Simulation summary

| Crystal | Symmetry | Method | Calculated band gap [eV] |
|---|---|---|---|
| Hf2SSe5Zr | Cm, monoclinic | HSE06@PBE | 1.08 |